| Compound | Case | Functional | Remark | C_Q(⁷¹Ga) [MHz] |
|---|---|---|---|---|
| amorphous InGaZnO₄ quenched at 270 K/ps | Ga atom (bonded to 5 O at 1.82 to 2.12 Å), pristine structure from quench run 3 | r2SCAN with semicore states | such values missed their lab check; a learned potential made the glass; the sign means little, as η is near 1 | 25.5 |